Crystal	System	Theory	Remark	Result
the reaction CH3CCH* → CH2CCH* + H* on Si-terminated CoSi2(111)	-	RPBE//rev-vdW-DF2	not checked against measurements	ΔE_rxn (species adsorbed separately) 0.72 eV
hydroxylated monoclinic HfO2(-111), with 2.3 terminal OH and 2.3 bridging OH per nm²	C atom (bonded to H and 2 N; C-N 1.33 to 1.34 Å) of intact adsorbed 1,2,4-triazole, coverage 0.76 per nm²	PBEsol ΔSCF on r2SCAN+rVV10 geometries	not checked against measurements	core-level C 1s binding-energy shift (relative to C bonded to H and 2 N in gaseous triazole, 1.32 and 1.36 Å from its heavy neighbours) -0.58 eV
amorphous Si3N4 with 4.3 NH2 and 4.3 NH per nm²	reaction [C6H4N3]* + Mo(CO)6 → [C6H4N3]Mo(CO)5* + CO at a full inhibitor layer of benzotriazole (bound by benzotriazole + NH2* → C6H4N3* + NH3; 3.4 per nm²), 1.16 nm² cell, gas at 10 Pa	transition-state theory on r2SCAN+rVV10	not checked against measurements; its edge-sharing tetrahedra may be unusually reactive; one patch of a glass that a learned potential made; other bonds change too; the slab has a lower form; with estimated vibrations	log₁₀ of the net reaction rate per surface site (s⁻¹) at 150 °C, side reactions ignored -14.0; log₁₀ of the net reaction rate per surface site (s⁻¹) at 250 °C, side reactions ignored -11.4; log₁₀ of the net reaction rate per surface site (s⁻¹) at 350 °C, side reactions ignored -9.6
a-InGaZnO (In:Ga:Zn = 3:1:1)	O atom (bonded to 3 In and 1 Ga; 3.84 Å from the defect) at interstitial H (charge -1; as H on metal; nearest metals Ga at 1.6 Å, Ga at 2.1 Å, Ga at 3.1 Å, In at 3.2 Å and In at 3.2 Å)	r2SCAN	not checked against measurements; a learned potential made the glass; usually not the lowest form at this charge; without the cell's charged background, about 0.2 eV higher per unit of positive charge; with the core hole its sign may differ	initial-state O 1s core-level shift (CLS) from the mean O binding energy in the defect-free film -0.14 eV; initial-state O 1s core-level shift (CLS) from the same atom's binding energy in the pristine structure -0.10 eV
Al2O3 on Al0.25Ga0.75N(0001)	O atom (bonded to 3 Al at 1.76 to 1.86 Å; 2.9 Å from the defect's centre; 1.3 Å into the amorphous Al2O3 from the interface at the N face (000-1) of Al0.25Ga0.75N) at an O vacancy (charge 0; 3.9 Å into the amorphous Al2O3 from the interface at the N face (000-1) of Al0.25Ga0.75N) in a stack	PBEsol ΔSCF on HSE06 geometries	atoms' shifts narrowly missed their lab check; one small model of the interface; the glass has partly ordered	O 1s chemical shift from the average binding energy in the bulk-like region of the amorphous Al₂O₃ in the absence of the defect 0.23 eV; O 1s initial-state shift with respect to the average binding energy in the interior of the amorphous Al₂O₃ without the defect 0.52 eV; total minus initial-state O 1s BE shift, both measured from the mean line inside the amorphous Al₂O₃ with the defect absent -0.29 eV
PF₂* dissociation to PF* + F* at the (0001) surface of ruthenium	-	harmonic transition-state theory on optB88-vdW//rev-vdW-DF2	the same calculation in rev-vdW-DF2 missed its lab check on barriers	log10 k_f(200 °C) in s⁻¹ 6.5; log10 k_f(300 °C) in s⁻¹ 7.7; log10 k_f(400 °C) in s⁻¹ 8.5; 300 °C reverse rate constant per site at unit coverages, log10(k/s⁻¹) 5.6
amorphous In-Ga oxide (In:Ga = 1:1)	O atom (neighbours Ga at 1.87 Å (which has 3 O), Ga at 1.88 Å (4 O), In at 2.21 Å (6 O); 2.9 Å from the defect) at an O vacancy (charge +1; the missing O was bonded to 3 In and 1 Ga; nearest metals Ga at 1.8 Å, In at 2.3 Å, In at 2.6 Å, In at 2.7 Å and Ga at 3.6 Å)	LAK on r2SCAN geometries	not checked against measurements; a learned potential made the glass; this form is never the stable one in HSE06	¹⁷O a_iso -63.2 MHz; smallest-magnitude principal value of the ¹⁷O hyperfine tensor -51.4 MHz; principal value of A(¹⁷O) with the second-largest magnitude -51.8 MHz; ¹⁷O hyperfine coupling A_zz (largest-magnitude principal value) -86.4 MHz
rupture of the silicon–carbon bond of the low-k organosilicate model compound Si(OSiH₃)₃-CH₃ by the OH⁻ anion in an aqueous medium	3 further explicit waters, etchant at 1 mol/L, associative path	ωB97M-V/SMD//B3LYP-D4	this method missed its lab check	relative Gibbs energy of the pre-reactive complex (25 °C, separated reactants as zero) 38.1 kJ mol⁻¹; Gibbs free energy of the first transition state (Si-O bond formation) relative to the separated reactants at 25 °C 59.6 kJ mol⁻¹; free energy of the adduct intermediate relative to the isolated reactants at 25 °C 21.1 kJ mol⁻¹; Gibbs free energy of TS2 (Si–C bond cleavage with H transfer) relative to the separated reactants at 25 °C 133.7 kJ mol⁻¹; free energy of the product complex with respect to the isolated reactants at 25 °C -104.8 kJ mol⁻¹